First-principles data

[r2SCAN meta-GGA] α-PbO2-type SiO2: modulus of elasticity in shear = 237 GPa, elastic modulus (E) = 573 GPa; vs expt.: SiO2 (amorphous): Young's modulus = 70 GPa (293 K); SiO2 (amorphous, vitreous): shear modulus = 31 GPa (298 K)
[r2SCAN meta-GGA] Ca3AgO4 (space group Pm-3m): formation energy from the elements = -2.48 eV per atom
[r2SCAN meta-GGA] Mn2Ge (space group P63/mmc): mean atomic volume = 14.4 Å³/atom
[r2SCAN meta-GGA] tetragonal MnCoAl2 (space group I4/mmm, No. 139): bulk modulus = 140 GPa
[r2SCAN meta-GGA] tetragonal Y2MnNi (space group I4_1md, No. 109): mean atomic volume = 22.4 Å³/atom
[r²SCAN+U+rVV10] triclinic TiN2O6 (space group P1, No. 1): mean atomic volume = 13.1 Å³/atom
[r²SCANh] triclinic Cs4In4Si4O15 (space group P1, No. 1): formation energy from the elements = -2.29 eV per atom
[r²SCAN+rVV10] hexagonal BaP (space group P-62m, No. 189): density = 4.23 g/cm3, energy above the convex hull of competing phases = 3 meV atom⁻¹, crystal binding energy relative to isolated atoms = 4.13 eV per atom
[r²SCAN+U] rutile NiF2 (space group P42/mnm): bulk modulus = 125 GPa; vs expt.: bulk modulus = 120.7 GPa (adiabatic)
[rev-vdW-DF2] tetragonal RbK2I2 (space group P4/nmm, No. 129): formation energy from the elements = -1.19 eV per atom
[r2SCAN meta-GGA] orthorhombic VPd2 (space group Cmcm, No. 63): modulus of elasticity in shear = 67 GPa, elastic modulus (E) = 178 GPa
[r2SCAN meta-GGA] hexagonal Gd3In5O12 (space group P-6m2, No. 187) (remark: the magnetic order is undecided): maximum local magnetic moment = 6.75 μB, magnetization = 0.84 T, E(lowest non-FM order) − E(FM) = 0.0 meV per magnetic atom
[r²SCAN+U] monoclinic SrFeVO5 (space group C2/c, No. 15): density = 4.36 g/cm3
[r2SCAN meta-GGA] monoclinic MgPd3Au (space group C2/c, No. 15): bulk modulus = 147 GPa
[r²SCAN+U] orthorhombic Co2IrO4 (space group Imma, No. 74): formation energy from the elements = -1.11 eV per atom
[r2SCAN meta-GGA] trigonal Bi4OTe3IF3 (space group P3m1, No. 156): mean atomic volume = 25.9 Å³/atom